First-principles data

Q: What does DFT (PBEsol) give for the (112̄0) face of Co₂AsI (space group P6̄m2, no. 187) (slab thickness = 10.8 Å)?
A: The surface energy γ is 0.60 J/m^2.

Task: estimate the r2SCAN meta-GGA result for In₂AlNAs₂ (space group Imm2, no. 44).
Answer: near-Fermi-level density of states (DOS, window half-width ≈ 0.2 eV) 0.048 states/eV per atom

Q: What does vdW-DF-C09 give for the (001) face of ZrTiO₄ (space group P2₁, no. 4) (slab thickness = 5.1 Å) (remark: doubtful: it includes the strain energy of another functional's geometry)?
A: The surface energy γ is 2.58 J/m^2.

Task: estimate the HSE06@PBE result for the (010) face of Ta₂O₅ (space group Cmmm, no. 65) (slab thickness = 6.5 Å).
Answer: ionization potential (IP) 6.83 eV

Task: estimate the PBE+D3(BJ) result for CsRb₃H₄ (space group Pm3̄m, no. 221).
Answer: theoretical widest gap in the density of states around E_F 2.424 eV and theoretical highest occupied to lowest unoccupied eigenvalue gap 2.424 eV

In experiments on AlN (wurtzite, P63mc), the electron affinity is 1.9 eV (298 K).
Task: estimate the DFT (PBE) result for the (101̄0) face of AlN (slab thickness = 8.1 Å).
Answer: conduction band minimum below the vacuum level 3.10 eV

Task: estimate the r2SCAN+D4 result for a sheet of AsPS₃ (space group P2₁/c, no. 14) (2-layer stack).
Answer: ionization potential (IP) 5.94 eV

Task: estimate the DFT (PBEsol) result for K₂La₂Si₃CO₁₂ (space group Pm, no. 6).
Answer: mean interatomic distance between carbon and its 3 nearest neighbouring atoms 1.302 Å and mean interatomic distance between silicon and its 3 nearest neighbouring atoms 1.582 Å

Task: estimate the LAK result for the (001) surface of ZrSnO4 (space group I41/amd) (3.4 Å film) (remark: doubtful: it includes the strain energy of another functional's geometry).
Answer: surface energy γ 1.64 J/m^2

Task: estimate the revPBE result for TiWO₅ (space group Pmn2₁, no. 31).
Answer: theoretical band gap 1.15 eV

Task: estimate the DFT (PBEsol) result for the (100) face of LaSi₂NbO₈ (space group I4̄m2, no. 119) (slab thickness = 3.4 Å).
Answer: ionization potential (IP) 6.76 eV

Q: What does DFT (PBEsol) give for the (100) face of Pd₂GaSb (space group Pmn2₁, no. 31) (slab thickness = 7.5 Å)?
A: The E_vac − E_F is 4.63 eV.

Task: estimate the PBE+D3(BJ) result for a sheet of WCTe (space group Cmc2₁, no. 36) (1 monolayer).
Answer: E_vac − E_F 4.24 eV

Task: estimate the MACE-MPA-0 (machine-learned potential) result for the neutral Ga vacancy (site 3 of 3) in InGa₃N₄ (space group Pm, no. 6) (32 atoms per supercell, pure elements as reference).
Answer: energy of formation 5.96 eV

Task: estimate the DFT (PBE) result for the (100) face of Ga₃AsSb₂ (space group Imm2, no. 44) (slab thickness = 8.6 Å).
Answer: average nearest-neighbor distance ⟨d_NN⟩ 2.552 Å, slab thickness between the outermost nuclei 7.118 Å and minimum nearest-neighbour distance 2.470 Å

Q: What does PW91 give for the (100) face of Mg₅ZnO₆ (space group C2/m, no. 12) (slab thickness = 13.6 Å) (remark: doubtful: it includes the strain energy of another functional's geometry)?
A: The surface energy γ is 2.29 J/m^2.